First-principles data

We ran r2SCAN meta-GGA on the Σ3 [1-10] (22-1)/(001) ATGB in rocksalt HfN (remark: not checked against measurements; a lower structure may exist) and found that its grain boundary energy is 1.296 J/m^2 and its excess volume per unit area is 0.70 angstrom.
When the (20-23) twin boundary in TaN of WC structure type is calculated with DFT (PBEsol) (remark: not checked against measurements; a lower structure may exist), the grain boundary energy is 2.465 J/m^2.
We ran DFT (PBEsol) on the (31-44) twin boundary in MoP of WC structure type (remark: not checked against measurements) and found that its grain boundary energy is 1.631 J/m^2.
We ran DFT (PBEsol) on the Σ5 (001) twist grain boundary in CsCl-type RhAl (remark: not checked against measurements) and found that its grain boundary energy is 1.637 J/m^2.
We ran RPBE on the asymmetric 40.5° grain boundary (5 -14 3)/(-5 -13 6) (Σ23) in CsCl-type OsAl (remark: not checked against measurements; a lower structure may exist) and found that its grain boundary energy is 1.43 J/m^2.
When the Σ9 (114)[1-10] symmetric tilt grain boundary in rock-salt MgO is calculated with DFT (PBEsol) (remark: not checked against measurements), the grain boundary energy is 2.267 J/m^2.
When the (118)[1-10] symmetric tilt boundary of C11b-WSi2 is calculated with DFT (PBEsol) (remark: not checked against measurements), the grain boundary energy is 2.252 J/m^2.
When the Σ27 (115)[1-10] symmetric tilt grain boundary in CsCl-type NiAl is calculated with r2SCAN meta-GGA (remark: not checked against measurements), the grain boundary energy is 1.198 J/m^2 and the excess volume per unit area is 0.34 angstrom.
When the Σ41 (443)[1-10] symmetric tilt grain boundary in diamond-cubic Si is calculated with r2SCAN meta-GGA (remark: not checked against measurements), the grain boundary energy is 0.480 J/m^2 and the excess volume per unit area is 0.16 angstrom.
When the Σ29 (423)[11-2] symmetric tilt grain boundary in CsCl-type RuAl is calculated with RPBE (remark: not checked against measurements), the grain boundary energy is 1.352 J/m^2.
We ran DFT (PBEsol) on the asymmetric 93° grain boundary (-1 -1 0)/(4 0 1) in C49 ZrSi2 (remark: not checked against measurements) and found that its grain boundary energy is 1.35 J/m^2.
When the Σ61 (954)[-111] symmetric tilt grain boundary in bcc W is calculated with r2SCAN meta-GGA (remark: this method missed its lab check), the grain boundary energy is 1.938 J/m^2 and the excess volume per unit area is 0.17 angstrom.
We ran RPBE on the Σ11(332)[1-10] STGB in bcc Ta (remark: the same calculation in r2SCAN missed its lab check) and found that its grain boundary energy is 1.163 J/m^2.
We ran DFT (PBEsol) on the Σ17 (223)[1-10] symmetric tilt grain boundary in L12 Al3Sc (remark: not checked against measurements) and found that its grain boundary energy is 0.799 J/m^2.
We ran DFT (PBEsol) on the Σ49 (853)[-111] symmetric tilt grain boundary in fcc Rh (remark: the same calculation in r2SCAN missed its lab check) and found that its grain boundary energy is 1.601 J/m^2.
We ran r2SCAN meta-GGA on the Σ31 (651)[-111] symmetric tilt grain boundary in fcc Cu (remark: this method missed its lab check) and found that its grain boundary energy is 0.793 J/m^2 and its excess volume per unit area is 0.24 angstrom.
When the sigma-11 coincidence site lattice boundary on (113) with symmetric tilt about [1-10] in fcc gold is calculated with r2SCAN meta-GGA (remark: this method missed its lab check), the grain boundary energy is 0.129 J/m^2 and the excess volume per unit area is 0.14 angstrom.
We ran r2SCAN meta-GGA on the asymmetric 38.8° grain boundary (-8 -11 10)/(16 -5 -2) (Σ95) in bcc Mo (remark: not checked against measurements) and found that its grain boundary energy is 2.27 J/m^2.
When Σ3 [1-10] tilt ATGB in fcc Ir with (55-1) and (117) terminating planes is calculated with RPBE (remark: the same calculation in r2SCAN missed its lab check), the grain boundary energy is 1.140 J/m^2.
We ran RPBE on the (114)[1-10] symmetric tilt boundary of C11b-MoSi2 (remark: not checked against measurements) and found that its grain boundary energy is 1.763 J/m^2.
We ran r2SCAN meta-GGA on the 68° asymmetric boundary in hcp ruthenium where an (-2 1 1 3) plane meets an (-2 1 1 -8) plane (remark: not checked against measurements) and found that its grain boundary energy is 2.13 J/m^2.
When the Σ3 (44-5)/(-2-27)[1-10] asymmetric tilt grain boundary in CsCl-type IrAl is calculated with RPBE (remark: not checked against measurements), the grain boundary energy is 0.696 J/m^2.
We ran DFT (PBEsol) on (22-41)[1-100] symmetric tilt grain boundary in hcp Ti (remark: the same calculation in r2SCAN missed its lab check; may depend on the cell's size) and found that its grain boundary energy is 0.586 J/m^2.
When the (211) TB in C54 TiSi2 (cell setting with a < b < c) is calculated with RPBE (remark: not checked against measurements), the grain boundary energy is 1.505 J/m^2.